First-principles data

a-InGaZnO4 (cooling rate 3 K/ps), O atom (bonded to 1 Ga and 2 Zn; 2.90 Å from the defect) at interstitial H (charge -1; as a hydroxyl; nearest metals Ga at 2.4 Å, Zn at 2.5 Å, Zn at 2.9 Å, Zn at 2.9 Å and Ga at 3.1 Å) by LAK on r²SCAN geometries (remark: such values missed their lab check; a learned potential made the glass; metals trap two of the electrons, and in HSE06 such forms are almost never as stable as charge +1) → C_Q(¹⁷O) 4.84 MHz
a-GaZnO (Ga:Zn = 1:2), 24 Ga atoms, no defects, quench #2 by LAK on r²SCAN geometries (remark: such values missed their lab check; a learned potential made the glass) → mean absolute C_Q(⁷¹Ga) (all sites) 16.9 MHz, mean absolute value of C_Q (eQV_zz/h) for ⁷¹Ga in the 22 GaO4 units 16.7 MHz
In interstitial in a-Ta50Si20N30, relaxation started from the biggest holes in the network, averaged over sites by RPBE on r²SCAN geometries (remark: the same calculation in r2SCAN missed its lab check; a learned potential made the glass; the glass settled further at some sites; single hops understate the barrier to diffusion) → lowest barrier for a single hop 1.96 eV, E_sol(TS) of the lowest-barrier hop, ref. bulk In 3.76 eV
α-cristobalite SiO2(101) with 4.9 single silanols per nm², C atom (in C4H11NSi; bonded to 3 H and N) of the adsorbed product of the step O-SiMe2(NMe2)* + H → O-SiMe2(NMeCH2)* + H2 (earlier: SiMe2(NMe2)2 binds at O-H and loses NMe2 as HNMe2), coverage 0.61 per nm² by HSE06 ΔSCF on r²SCAN+rVV10 geometries (remark: not checked against measurements; the product may have lower forms) → C 1s binding energy shift relative to C bonded to 3 H and one N in gas-phase SiMe2(NMe2)2 0.27 eV
single Nb atom on freestanding pristine monolayer WS2 in the 1H phase by RPBE on r²SCAN+rVV10 geometries (remark: not checked against measurements; a trap on the path costs more to leave; assumes that the spin changes freely) → cross-layer diffusion barrier starting at the landing site 3.34 eV
TiN (space group Fm-3m), B step (close-packed, with a triangular microfacet) on the N-ended (111) surface, unreconstructed, one layer high, from the vicinal (332) surface with terraces 13.8 Å wide, lowest-energy edge termination in PBEsol at midway chemical potentials, whose least coordinated atom is N with 3 neighbours, with 0.67 fewer N atoms per period than the crystal and its terraces would have by PBEsol (remark: the same calculation in r2SCAN+rVV10 missed its lab check; the unreconstructed terrace may be unstable against steps) → ledge energy per edge period with μ at the mean of its pure-element bounds -709 meV, E_step per unit length (μ midway between the pure-element limits) -238.3 meV/Å, step formation energy per period in the Ti-rich limit (μ_Ti of pure Ti) -2005 meV, step formation energy per period in the N-rich limit (μ_N of pure N) 586 meV
wurtzite gallium(III) nitride, complex of a Ga vacancy and H at an interstitial site, spin-polarized, total moment 1 μB at charge state -1 and 0 μB at charge state -2 by r²SCAN (remark: such values missed their lab check) → full width at half maximum of the emission band at 0 K for electron capture at charge -1 0.40 eV, emission FWHM at 0 K for hole capture in charge state -2 0.30 eV
glassy Ga2O3, Ga atom (with a share of the trapped electrons; neighbours O at 1.88, 1.97 and 1.99 Å; nearest metal Ga at 2.67 Å; 1.55 Å from the defect) at an O vacancy (charge 0; the missing O was bonded to 3 Ga; nearest metals Ga at 1.5 Å, Ga at 1.6 Å, Ga at 2.2 Å, Ga at 3.4 Å and Ga at 3.5 Å) by r²SCAN ΔSCF (remark: not checked against measurements; a learned potential made the glass) → Ga 2p binding energy relative to the average for gallium in the defect-free film -0.64 eV